Crystal  Space group  System  Functional  Remark  Result
Ga2NbTi  Pmmm  -  SCAN  -  calculated band gap 0.00 eV
Hf2GeSiO8  I-4  -  GGA-PBEsol  doubtful  orientationally averaged effective hole mass (harmonic average) 1.430 m0
Al2CuAg  P3m1  -  GGA-PBEsol  -  near-Fermi-level density of states (DOS, window half-width ≈ 0.2 eV) 0.273 states/eV per atom; mean Fermi speed 8.479 10⁵ m/s; ħω_p (directional average) 6.798 eV; ħω_p,ab 6.842 eV; c-axis Drude plasma frequency 6.708 eV; orientation-averaged ρλ product 11.01 10⁻¹⁶ Ω m²
HfTi3CN3  R3m  -1% equibiaxial strain in (0001)  optB88-vdW  -  near-Fermi-level density of states (DOS, window half-width ≈ 0.2 eV) 0.356 states/eV per atom; energy difference ΔE with respect to the unstrained lattice 3.729 meV per atom; ⟨σ∥⟩ (tension positive) -5.704 GPa